[Sn(HO2)3(OH)3]²⁻ in aqueous solution, octahedral, singlet, ligand bound by 3 O, protonated at O ×3; ligand, in any protonation state: peroxide by B3LYP-D4/C-PCM with 12 explicit outer waters => mean tin–ligand oxygen bond length 2.151 Å, mean Sn–OH bond distance 2.053 Å, hydrogen-bond number NHB (donor: solute, acceptor: outer waters) 3, number of H-bonds accepted from outer-shell waters 10